We ran PET-OMat-S+D3(BJ) (machine-learned potential) on the (100) facet of GaAl4As5 (space group Imm2) (film thickness 6.0 Å) and found that its surface energy is 0.96 J/m2.

When SnSiO4 (space group Pnc2) is calculated with DFT (PBEsol), the compression modulus is 215 GPa.